Formula, Space group, Method, Theoretical smallest direct gap [eV]
CdMg3Se4, "Pmm2, No. 25", LDA, 1.877